DFT (r2SCAN) gives Ti2Ni2In (P4/mbm, tetragonal) a formation energy of -0.45 eV per atom.
DFT-PBEsol predicts that Pb2SeTe (Imma, orthorhombic) has a formation energy of -0.44 eV per atom.
PET-OMat-S (machine-learned potential) predicts that ZnPb4SeTe4 (Imm2, orthorhombic) has a formation energy of -0.29 eV per atom.
DFT (r2SCAN) predicts that In3AlP3As (Amm2) has a formation energy of -0.43 eV per atom.
SCAN+rVV10 predicts that V2Ta2Mo3 (C2/m) (remark: doubtful: the cell isn't fully relaxed) has a formation energy of -0.13 eV per atom.
PET-MAD-S 1.6 (machine-learned potential) predicts that Al5N3PAs (Imm2, orthorhombic) has a formation energy of -0.97 eV per atom.
hybrid DFT (HSE06) predicts that HfCu2Zn (P4/mmm, tetragonal) has a formation energy of -0.05 eV per atom.
WC predicts that Ba2PdLi3Ga4 (P-4m2, tetragonal) (remark: doubtful: it includes the strain energy of another functional's geometry) has a formation energy of -0.33 eV per atom.
hybrid DFT (HSE06) gives HfAuB4 (P6/mmm) a formation energy of -0.08 eV per atom.
vdW-DF2 gives Ta2Co2AlSb (I-42d, tetragonal) a formation energy of -0.32 eV per atom.
BEEF-vdW predicts that La2RhPt3Pb4 (P-4m2, tetragonal) (remark: doubtful: it includes the strain energy of another functional's geometry) has a formation energy of -0.44 eV per atom.
PET-OMat-S (machine-learned potential) gives Na3PTe4 (Pmn21, orthorhombic) a formation energy of -0.48 eV per atom.